Calculated properties

* GeSi5W3 (space group Fmm2), gallium replacing silicon (next to 3 Ge, 2 Si and 5 W), 1 in 15: PW91 (remark: doubtful: it includes the strain energy of another functional's geometry) ΔE_sub 0.42 eV
* ordered Sc0.5In0.5N (space group Pmn21), oxygen replacing nitrogen (next to 1 In and 3 Sc), 1 in 16: LDA (remark: doubtful: it includes the strain energy of another functional's geometry) ΔE_sub -2.50 eV
* ordered Si2.5Ge1.5C (space group Cm), tin replacing germanium (site 2 of 3), 1 in 9: r2SCAN ΔE_sub 1.38 eV
* LaNiZn (space group P31m), iron replacing nickel (6-fold site), 1 in 9: AM05 (remark: doubtful: it includes the strain energy of another functional's geometry) ΔE_sub 1.16 eV
* rhombohedral Sb (space group R-3m), Bi substituting for Sb, 1 in 32: r2SCAN ΔE_sub 0.02 eV
* Al3AuLa (space group I4mm), platinum replacing gold, 1 in 5: PBE ΔE_sub -0.96 eV
* Hg2Se3Te3Zn4 (space group P3m1), antimony replacing tellurium (site 2 of 3), 1 in 9: PBE+D3 (remark: doubtful: it includes the strain energy of another functional's geometry) ΔE_sub 0.99 eV
* CHfN2Ti2 (space group Imm2), tin replacing titanium (site 1 of 2), 1 in 10: SevenNet-0 (machine-learned potential) ΔE_sub 5.31 eV
* AsGa3PSb (space group P3m1), tellurium replacing antimony, 1 in 4: PET-MAD-S 1.6 (machine-learned potential) ΔE_sub -0.15 eV
* AgP2 (space group P21/c), Sn substituting for P (5-fold site), 1 in 16: PBEsol ΔE_sub 0.74 eV
* hexagonal Ta5Si3 (space group P63/mcm), Sc substituting for Ta (8-fold site), 1 in 20: PBEsol ΔE_sub 0.22 eV
* phenacite-type Ge3N4, aluminum replacing germanium, 1 in 12: vdW-DF-cx (remark: doubtful: it includes the strain energy of another functional's geometry) ΔE_sub -1.60 eV
* ordered Ge0.5Si2.5N4 (space group I-4), antimony replacing silicon (site 2 of 2), 1 in 10: RPBE (remark: doubtful: it includes the strain energy of another functional's geometry) ΔE_sub 5.75 eV
* ZrTiSi4 (space group F222), Hf substituting for Zr, 1 in 6: r2SCAN ΔE_sub 0.07 eV
* C3GeSi4 (space group Amm2), arsenic replacing germanium, 1 in 4: PBEsol ΔE_sub -0.66 eV
* GaAlO3 (space group R-3), Si substituting for Al, 1 in 8: PET-OMat-S (machine-learned potential) ΔE_sub 2.28 eV